DFT results

compound & symmetry & system & theory & remark & result \\
\hline
strontium bismuth iodide (Sr$_{2}$BiI) & Fd-3m, No. 227 & temperature: 900, bands: hse06, carriers: electrons, doping: 19 & strained cells' stresses (r2SCAN+rVV10) & - & longitudinal modulus, as AMSET was given it 44 GPa \\
intermetallic Zr$_{3}$Nb$_{5}$Cu$_{4}$ & P4/mmm, No. 123 & - & r2SCAN & the magnetic order is undecided & largest atomic moment 0.20 μB; magnetisation 0.02 T; size of the spin polarisation at Fermi level 2 %; lead of parallel spins over the best other order 0.0 meV per magnetic atom \\